Simulation summary

formula; space group; functional; result
Gd4Ca3O9; R3; r²SCAN; "m*_DOS (electrons) 1.2 m_0; conduction-band effective DOS at room temperature 3.1e+19 per cm³; splitting between the lowest CB and the next like-spin CB 0.45 eV; effective hole mass 7.8 m_0; density-of-states mass md* for holes 9.6 m_0; effective density of states at the valence band edge at room temperature 7.5e+20 per cm³"
Zn2LiCsCl6; C2/c; r²SCAN+rVV10; "m*_DOS (electrons) 0.52 m_0; conduction-band effective DOS at room temperature 9.3e+18 per cm³; splitting between the lowest and second-lowest conduction bands 0.97 eV; effective hole mass 3.2 m_0; density-of-states mass md* for holes 3.5 m_0; effective density of states at the valence band edge at room temperature 1.7e+20 per cm³"
CdMg2O3; Cc; r²SCAN; "m*_DOS (electrons) 0.32 m_0; conduction-band effective DOS at room temperature 4.5e+18 per cm³; splitting between the lowest and second-lowest conduction bands 3.98 eV; effective hole mass 4.9 m_0; density-of-states mass md* for holes 7.5 m_0; effective density of states at the valence band edge at room temperature 5.2e+20 per cm³"
NpBr2Cl3; Imm2; r²SCAN+rVV10; "m*_DOS (electrons) 8.3 m_0; conduction-band effective DOS at room temperature 6e+20 per cm³; splitting between the lowest CB and the next like-spin CB 0.16 eV; effective hole mass 11 m_0; density-of-states mass md* for holes 13 m_0; effective density of states at the valence band edge at room temperature 1.2e+21 per cm³"
Sr3InB3O9; R-3; r²SCAN; "m*_DOS (electrons) 0.60 m_0; conduction-band effective DOS at room temperature 1.2e+19 per cm³; splitting between the lowest and second-lowest conduction bands 1.68 eV; effective hole mass 14 m_0; density-of-states mass md* for holes 23 m_0; effective density of states at the valence band edge at room temperature 2.8e+21 per cm³"
UPbCl6; P-31c; r²SCAN+U; "m*_DOS (electrons) 9.2 m_0; conduction-band effective DOS at room temperature 7e+20 per cm³; splitting between the lowest CB and the next like-spin CB 0.00 eV; separation between Ec↑ and Ec↓ 0.98 eV; effective hole mass 6.3 m_0; density-of-states mass md* for holes 4.5 m_0"
C12H8CuMo3N4O11; P-1; r²SCAN+rVV10; "m*_DOS (electrons) 18 m_0; conduction-band effective DOS at room temperature 1.8e+21 per cm³; splitting between the lowest CB and the next like-spin CB 0.81 eV; mh* (∥ layers) 49 m_0; density-of-states mass md* for holes 14 m_0; effective density of states at the valence band edge at room temperature 1.3e+21 per cm³"
BiNa4K2Sb; P-6m2; r²SCAN+rVV10; "m*_DOS (electrons) 0.079 m_0; conduction-band effective DOS at room temperature 5.6e+17 per cm³; splitting between the lowest and second-lowest conduction bands 1.48 eV; effective hole mass 1.0 m_0; density-of-states mass md* for holes 3.5 m_0; effective density of states at the valence band edge at room temperature 1.7e+20 per cm³"
Cs2BeCrS4; Fddd; r²SCAN+rVV10; "m*_DOS (electrons) 14 m_0; conduction-band effective DOS at room temperature 1.3e+21 per cm³; splitting between the lowest CB and the next like-spin CB 0.00 eV; effective hole mass 7.5 m_0; density-of-states mass md* for holes 7.5 m_0; effective density of states at the valence band edge at room temperature 5.1e+20 per cm³"
MoNb15O40F; C2; r²SCAN; "m*_DOS (electrons) 2.3 m_0; conduction-band effective DOS at room temperature 8.8e+19 per cm³; splitting between the lowest and second-lowest conduction bands 0.02 eV; effective hole mass 6.4 m_0; density-of-states mass md* for holes 6.1 m_0; effective density of states at the valence band edge at room temperature 3.7e+20 per cm³"
C5H6BrClN4; C2/c; r²SCAN+rVV10; "m*_DOS (electrons) 12 m_0; conduction-band effective DOS at room temperature 1.1e+21 per cm³; splitting between the lowest and second-lowest conduction bands 0.00 eV; effective hole mass 26 m_0; density-of-states mass md* for holes 17 m_0; effective density of states at the valence band edge at room temperature 1.8e+21 per cm³"
La2Se2S; Cmc21; r²SCAN+rVV10; "m*_DOS (electrons) 0.47 m_0; conduction-band effective DOS at room temperature 8.2e+18 per cm³; splitting between the lowest and second-lowest conduction bands 0.96 eV; effective hole mass 0.74 m_0; density-of-states mass md* for holes 1.0 m_0; effective density of states at the valence band edge at room temperature 2.5e+19 per cm³"
CoRbSbF6; P3; r²SCAN+U; "m*_DOS (electrons) 11 m_0; conduction-band effective DOS at room temperature 8.6e+20 per cm³; splitting between the lowest CB and the next like-spin CB 0.71 eV; separation between Ec↑ and Ec↓ 0.87 eV; effective hole mass 4.7 m_0; density-of-states mass md* for holes 7.6 m_0"
UBa2KSe5; Immm; r²SCAN+rVV10; "m*_DOS (electrons) 8.3 m_0; conduction-band effective DOS at room temperature 6e+20 per cm³; splitting between the lowest CB and the next like-spin CB 0.00 eV; effective hole mass 1.1 m_0; density-of-states mass md* for holes 2.6 m_0; effective density of states at the valence band edge at room temperature 1.1e+20 per cm³"
gordonite (MgAl2(PO4)2(OH)2·8H2O); -; r²SCAN; "m*_DOS (electrons) 0.51 m_0; conduction-band effective DOS at room temperature 9.1e+18 per cm³; splitting between the lowest and second-lowest conduction bands 1.65 eV; effective hole mass 7.5 m_0; density-of-states mass md* for holes 7.6 m_0; effective density of states at the valence band edge at room temperature 5.2e+20 per cm³"
ZrTlKS3; P21/m; r²SCAN+rVV10; "m*_DOS (electrons) 2.2 m_0; conduction-band effective DOS at room temperature 8.1e+19 per cm³; splitting between the lowest and second-lowest conduction bands 0.11 eV; effective hole mass 0.67 m_0; density-of-states mass md* for holes 1.5 m_0; effective density of states at the valence band edge at room temperature 4.7e+19 per cm³"